* Co2Cu3Pt3 in Pm, on the lattice of Co2Cu3Ni3: DFT-HSE06 density of states N(E) averaged over approximately E<sub>F</sub> ± 0.2 eV 0.300 states/eV per atom, spin polarization near E<sub>F</sub> -21.59 %, largest single-site spin moment (m<sub>max</sub>) 2.181 μ_B
* HgSnZnSe3 in P3m1: WC (remark: doubtful: it includes the strain energy of another functional's geometry) formation energy from the elements -0.34 eV atom⁻¹
* kesterite Cu2ZnGeS4, uniaxial strain ε = -3% along [110]: PET-OMat-S (machine-learned potential) average volume per atom 18.8 A^3/atom
* NbWAl2Rh2 in Imm2: DFT-PBEsol (remark: without LO-TO splitting) highest Γ-point phonon frequency 541 cm⁻¹
* rhombohedral TaWMoN<sub>3</sub> in R3, under uniaxial strain of +1.5% in the [0001] direction, other dimensions fixed: OFR2 density of states N(E) averaged over approximately E<sub>F</sub> ± 0.4 eV 0.439 states/eV per atom
* orthorhombic Ta<sub>2</sub>Ag in Fmmm: PET-MAD-S 1.6 (machine-learned potential) (remark: doubtful: it relaxed to a cell whose proportions differ from the given one's by over 8%) G<sub>Hill</sub> 51.43 GPa, Young's modulus (Voigt–Reuss–Hill average) 139.0 GPa, Hill-averaged Poisson ratio 0.351, longitudinal wave velocity of the polycrystalline aggregate 3.908 km s⁻¹, transverse acoustic velocity v<sub>T</sub> in polycrystalline form 1.871 km s⁻¹, Debye characteristic temperature from elastic data 240.4 K
* MnSiN2 in R-3m: SevenNet-l3i5 (machine-learned potential) (remark: not the ground state; doubtful: it relaxed to a cell whose proportions differ from the given one's by over 8%) elastic constant C<sub>44</sub> 45.01 GPa, maximum zone-centre phonon frequency ω<sub>max</sub> of the modelled cell 1141 cm⁻¹, Hill-averaged Poisson ratio 0.336, longitudinal wave velocity of the polycrystalline aggregate 7.397 km s⁻¹, transverse acoustic velocity v<sub>T</sub> in polycrystalline form 3.674 km s⁻¹, Debye characteristic temperature from elastic data 550.0 K
* Cd3HgSeTe3 in P3m1: DFT-r2SCAN softest optical mode frequency at q = 0 (negative if unstable) 18.31 cm⁻¹
* hexagonal ordered Ge<sub>0.75</sub>Si<sub>0.25</sub>C in P-6m2: DFT (LDA) average electron effective mass 0.34 m_e
* monoclinic NaLiRu<sub>2</sub>O<sub>6</sub> in C2: DFT (LDA) density of states N(E) averaged over approximately E<sub>F</sub> ± 0.2 eV 0.404 states/eV per atom
* monoclinic Pd<sub>3</sub>Pt<sub>3</sub>Al<sub>8</sub> in P2/m: DFT-PBEsol average volume per atom 16.0 A^3/atom
* tetragonal Sn<sub>2</sub>SiGeO<sub>8</sub> in I-4m2: DFT-r2SCAN formation energy from the elements -2.02 eV atom⁻¹
* O3-NaScO<sub>2</sub>: TASK optical transition energy (median) 9.523 eV
* orthorhombic TiNi<sub>2</sub> in Immm: DFT-r2SCAN density of states N(E) averaged over approximately E<sub>F</sub> ± 0.2 eV 0.647 states/eV per atom, average v<sub>F</sub> 3.167 10⁵ m/s
* tetragonal Pt<sub>4</sub>CoAl<sub>5</sub> in P4/mmm: PBEsol+DMFT largest long-lived d-shell local moment in the paramagnetic state 0.391 μ_B, max. instantaneous d moment 1.348 μ_B, quasiparticle mass enhancement 1.308
* KCdInCl6 in P312: DFT-HSE06 (remark: doubtful) directionally averaged hole effective mass (harmonic mean) 5.419 m_e